Simulation summary

We ran DFT-r2SCAN on La3Au4Ga4 intermetallic (No. 71) and found that its product of resistivity and electron mean free path along the least favourable axis is 31.3 ×10⁻¹⁶ Ω m².

We ran DFT-r2SCAN on ScIrSn intermetallic (No. 189) and found that its heat of formation is -0.86 eV atom⁻¹.

When NiRh (C2/m) is calculated with DFT-r2SCAN, the magnetization is 0.78 T and the P(E_F) is -37 %.

When rubidium strontium uranium bromide (RbSrUBr6) (No. 163) is calculated with r2SCAN+U shifted to the HSE06 gap, the long-wavelength refractive index is 1.69, the electronic contribution to the dielectric constant is 2.86, the index of refraction at 589 nm is 1.73, the optical anisotropy Δn in the long-wavelength limit is 0.019, the birefringence (λ = 589 nm) is 0.021 and the Abbe number V_d is 22.

We ran DFT-r2SCAN on HfNb2Mo intermetallic (No. 123) and found that its reflectivity (450 nm) is 57 %, its reflectivity (550 nm) is 58 %, its reflectivity (633 nm) is 61 % and its reflectivity (650 nm) is 62 %.

We ran r2SCAN+U+rVV10 on cesium strontium vanadium iodide (Cs2SrVI6) (No. 225) and found that its shortest V–I distance is 2.85 Å, its shortest Sr–I distance is 3.17 Å and its shortest Cs–I distance is 4.26 Å.

We ran r2SCAN+rVV10 on RbKPtP2 (Cmcm) and found that its abs(C_Q) for K is 3.67 MHz, its maximum potassium nuclear quadrupole resonance (NQR) frequency is 2.04 MHz, its main component V_zz of the EFG tensor at P is 3.97 ×10²¹ V/m² and its phosphorus electric field gradient (EFG) asymmetry parameter is 0.50.

We ran r2SCAN+U on Pb2UF8 (I4/mmm) and found that its magnetization is 0.12 T.

When La2NiSn3 intermetallic (No. 8) is calculated with DFT-r2SCAN, the ε_2^inter(3 eV) is 15 and the ε_2^inter(5 eV) is 7.6.

When Y6CN2S3 (No. 12) is calculated with DFT-r2SCAN, the wavelength at the reflectance minimum is 660 nm and the R at the reflectance dip is 11 %.

We ran DFT-r2SCAN on Sc6Pd5Bi intermetallic (No. 71) and found that its shortest Sc–Pd distance is 2.77 Å and its shortest Sc–Bi distance is 2.98 Å.

When SrTeS3 (No. 19) is calculated with r2SCAN+rVV10, the m_e* (DOS) is 2.1 m_0, the effective DOS N_c (T = 300 K) is 7.8e+19 cm^-3, the gap to the next-higher conduction band is 0.00 eV, the valence-band hole effective mass is 0.91 m_0, the DOS effective mass m*_DOS (holes) is 1.4 m_0 and the N_V (300 K) is 4.3e+19 cm^-3.